{"compound": "CsBiF4", "space_group": "Cmcm", "method": "r2SCAN with spin–orbit coupling", "valence spin splitting [meV]": 0.00, "valence spin splitting coefficient α [eV Å]": 0.00, "conduction spin splitting [meV]": 0.00, "conduction spin splitting coefficient α [eV Å]": 0.00}
{"compound": "Sr6P2NSe", "space_group": "P2_1/c", "method": "r2SCAN+rVV10", "formation energy [eV per atom]": -1.25}
{"compound": "Zr2TiIn", "space_group": "P4/mmm", "method": "r2SCAN meta-GGA", "volume [Å³ per atom]": 21.2}
{"compound": "Sr3GeO", "space_group": "Pnma", "method": "r2SCAN+rVV10", "electrons per atom (filled shells, Ge 4s)": 1.7, "band centre from the valence band top (filled shells, Ge 4s) [eV]": -7.33, "electrons per atom (filled shells, Ge 4p)": 4.4, "band centre from the valence band top (filled shells, Ge 4p) [eV]": -1.11, "electrons per atom (filled shells, O 2p)": 5.4, "band centre from the valence band top (filled shells, O 2p) [eV]": -4.18}